With PET-OMAD-S (machine-learned potential), we obtain for defect chalcopyrite CdGa2Te4 a formation energy of -0.32 eV/atom.
With PBE, we obtain for RhTe (space group #194) a formation energy of -0.25 eV/atom.
Calculations on ScP2 (space group P6/mmm) with PET-OMAD-S (machine-learned potential) yield a formation energy of -0.55 eV/atom.
With r2SCAN, we obtain for AlB2N2P (space group #156) a formation energy of -0.73 eV/atom.
Calculations on NiAgCu2 (space group #139) with MACE-MPA-0 (machine-learned potential) yield a formation energy of 0.14 eV/atom.
In experiments on TaN (hexagonal), the formation enthalpy is -251 kJ/mol (298 K). Calculations on TaN (space group #194) with PET-OMAD-S (machine-learned potential) yield a formation energy of -1.28 eV/atom.
With WC, we obtain for Sn3PbTe4 (space group #221) a formation energy of -0.33 eV/atom.
Calculations on LiAlSi (space group #216) with rSCAN yield a formation energy of -0.27 eV/atom.